DFT results

## shorted FeCAP made of (001)-oriented Pca21 Hf₀.₅Zr₀.₅O₂ and Mo(110) electrodes, 8 cation planes thick, ordered alloy, bcc Mo strained to fit the film, abrupt single-domain model, polarization counted from cubic fluorite, with Al in place of all the outermost cations and 1/2 O removed for each outermost cation at its top interface, polarized toward the top interface, planes counted from the interface that the polarization points away from
r2SCAN+rVV10 results
remark: not checked against measurements
out-of-plane polar shift between the cation and anion sublattices at cation layer 2: 0.25 Å
out-of-plane polar shift between the cation and anion sublattices at cation layer 3: 0.26 Å
out-of-plane polar shift between the cation and anion sublattices at cation layer 4: 0.26 Å
out-of-plane polar shift between the cation and anion sublattices at cation layer 5: 0.27 Å
out-of-plane polar shift between the cation and anion sublattices at cation layer 6: 0.27 Å
out-of-plane polar shift between the cation and anion sublattices at cation layer 7: 0.26 Å